{"formula": "ScHfP2", "sg": "I41/amd", "case": "substitutional Mo on the Hf site, 1 in 8", "xc": "r²SCAN", "lattice parameter a [Å]": 5.236, "c-axis lattice parameter [Å]": 10.50, "average distance from the dopant site to its 6 nearest neighbors [Å]": 2.580, "per-atom volume change ΔV/V0 [%]": -1.088}
{"formula": "Ca2HgBr6", "sg": "C2/m", "xc": "rVV10", "remark": "doubtful", "hole conductivity effective mass (directional harmonic mean) [m_e]": 0.986}
{"formula": "VNiGa", "sg": "P-6m2", "case": "Al substituting for Ga, 1 in 12", "xc": "r²SCAN", "remark": "doubtful", "spin polarization near the Fermi level [%]": 20.54, "highest spin moment of any atom [Bohr magnetons]": 1.695}
{"formula": "Ti6Sn2Pt", "sg": "P-62m", "xc": "PET-OMat-S (machine-learned potential)", "VRH shear modulus G [GPa]": 47.42, "VRH Young's modulus [GPa]": 125.5, "stiffness matrix element C11 [GPa]": 190.8, "stiffness matrix element C12 [GPa]": 93.84, "stiffness matrix element C13 [GPa]": 97.49, "stiffness matrix element C33 [GPa]": 128.1}